{"compound": "α-cristobalite SiO2(101) with a single-silanol density of 4.9 nm⁻²", "system": "band of the Mo-O stretch of O bonded to Mo and Si (mixed with the Si-O stretch of O bonded to Mo and Si; one mode per cell) at the reacting site after the step O-MoCl4* + AlMe3 → O-MoMeCl3* + AlMe2Cl (earlier: MoCl5 binds at O-H and loses Cl as HCl), 1.6 nm² supercell", "method": "r2SCAN+rVV10", "remark": "not checked against measurements; the product may have lower forms", "surface-normal component of the infrared intensity per cell [km/mol]": 400}